DFT results

Compound; Symmetry; System; Functional; Remark; Result; expt.
3C-SiC; F-43m; +1.2% axial strain in the [001] direction; PBEsol; doubtful; directional harmonic mean hole mass ⟨1/m_h*⟩⁻¹ 0.512 m_e; unstrained SiC (3C, F-43m): hole mass = 0.45 m_e
K2Si2O5; I4_1/a; (110) plane strained biaxially by -1%; PBE+D3; doubtful; directional harmonic mean hole mass ⟨1/m_h*⟩⁻¹ 5.091 m_e; -
In3GaP4; P-43m; -; PBE; -; directional harmonic mean hole mass ⟨1/m_h*⟩⁻¹ 0.127 m_e; -
Ge3Si3N8; C2; [001] axis strained by +2.4%, remaining dimensions unchanged; GLLB-SC; doubtful; directional harmonic mean hole mass ⟨1/m_h*⟩⁻¹ 1.450 m_e; -
Sn4S5Se3; Cm; [010] axis strained by +3%, remaining dimensions unchanged; PBE+D3(BJ); -; "directional harmonic mean hole mass ⟨1/m_h*⟩⁻¹ 0.747 m_e; energy difference ΔE with respect to the unstrained lattice 6.997 meV/atom; uniaxial normal stress (compression negative) 3.098 GPa"; -
LaBiAl2O6; P42/mcm; -; r2SCAN; -; "directional harmonic mean hole mass ⟨1/m_h*⟩⁻¹ 1.061 m_e; energy relative to the I-42m ordering 3.092 meV/atom"; -
BaFCl; P4/nmm; on the lattice of PbFCl; r2SCAN; doubtful; directional harmonic mean hole mass ⟨1/m_h*⟩⁻¹ 1.466 m_e; -
ZnAl2Se4; I-42m; -; LDA; doubtful; directional harmonic mean hole mass ⟨1/m_h*⟩⁻¹ 0.384 m_e; -
BaSr2Hf3O9; P-3m1; -; r2SCAN; doubtful; directional harmonic mean hole mass ⟨1/m_h*⟩⁻¹ 1.249 m_e; -
KNaCl2; P-3m1; +1.5% biaxial strain in the (0001) plane; LDA; -; "directional harmonic mean hole mass ⟨1/m_h*⟩⁻¹ 1.246 m_e; energy difference ΔE with respect to the unstrained lattice 1.154 meV/atom; mean in-plane stress σ_∥ (positive = tensile) 0.706 GPa"; -
GeS; -; atomically thin sheet, uniaxial ΔL/L_0 = +1.6% along the in-plane direction orthogonal to a shortest lattice vector; LDA; -; directional harmonic mean hole mass ⟨1/m_h*⟩⁻¹ 0.203 m_e; -
ScCu2InO4; C2/m; [001] axis strained by +1.5%, remaining dimensions unchanged; GLLB-SC; doubtful; directional harmonic mean hole mass ⟨1/m_h*⟩⁻¹ 3.487 m_e; -